Calculated properties

Task: estimate the r²SCAN result for Pt2Ni3Fe3 in Pmmm, no. 47.
Answer: local magnetic moment on Pt 0.38 μB

Task: estimate the r2SCAN+U+rVV10 result for FeK3Rb3Br8 in C2/m, no. 12.
Answer: local magnetic moment on Fe 3.69 μB